When Pt2Ga3 [P-3m1] is calculated with DFT (PBE), the electronic DOS in a window of about ±0.4 eV centered on the Fermi energy is 0.220 states/eV per atom.
We ran rev-vdW-DF2 on Pd₄TeSeS₆ [P1] (remark: doubtful: it relaxed to a cell whose proportions differ from the given one's by over 8%) and found that its excess enthalpy over a mechanical mixture of Pc Pd₂SeS₃ and Pc Pd₂TeS₃ is 3.033 meV/atom.
We ran r2SCAN meta-GGA on substitutional Sn on the Ge site (SnGe) in chalcopyrite cadmium germanium arsenide (1 in 8) and found that its a-axis length is 6.007 angstrom, its c is 11.37 angstrom, its average distance from the impurity site to the 4 nearest atoms is 2.603 angstrom and its relative change in mean atomic volume is 1.505 %.
We ran DFT (PBEsol) on the (111) beta1-trinickel silicide surface (10.0 Å film) and found that its surface energy is 2.26 J/m^2.
When a 2D slab of BiSbTe₂Se [R3m] (1 layer) is calculated with PBE+D3(BJ) (remark: doubtful), the E_vac − E_CBM is 4.67 eV.
We ran DFT (PBEsol) on the (100) Nb₂VN₃ surface [Pmn2₁] (7.3 Å film) and found that its electron work function is 3.74 eV.
When MnFe2Co [P4mm] is calculated with LAK, the net magnetic moment μ is 2.66 μ_B/atom.
When neutral N in an interstitial position (Nᵢ) in MoFeCo₂P₂ [P-62m] (36-atom cell, from the pure elements) is calculated with DFT (PBE), the formation energy E_f is 2.47 eV.
When Ti₄GaC₂Bi [P-6m2] is calculated with DFT (PBE), the a-axis length is 3.186 angstrom and the c is 13.61 angstrom.
We ran PET-MAD-S 1.6 (machine-learned potential) on NbWTi₂O₈ [Cm] and found that its θ_D^el is 450.3 K.
When a sheet of Mo4Te7Se is calculated with r2SCAN meta-GGA (remark: doubtful: the cell and its end members may not have kept one structure), the mixing energy relative to isostructural MoSe₂ and MoTe₂ sheets is 5.505 meV/atom.
We ran DFT (PBEsol) on substitutional Ti on the vanadium site (Ti(V)) in VW [Cmmm] (25% Ti) and found that its electronic DOS in a window of about ±0.4 eV centered on the Fermi energy is 1.002 states/eV per atom.
We ran r2SCAN+rVV10 on ZrSnS₄ [P2/m] and found that its cell volume per atom is 23.1 Å³ per atom.
When a 2D slab of magnesium chloride [Pmma] (1 layer) is calculated with DFT-LDA, the CBM effective mass is 2.33 m₀.
When SnSi5C2 [P-42m] is calculated with r2SCAN meta-GGA, the electronic DOS in a window of about ±0.4 eV centered on the Fermi energy is 0.330 states/eV per atom and the largest normal-mode wavenumber at the simulation cell's Brillouin-zone center is 821.5 cm-1.
We ran DFT-LDA on the (001) gadolinium nitride surface [Fm-3m] (12.2 Å film) and found that its surface energy is 1.11 J/m^2.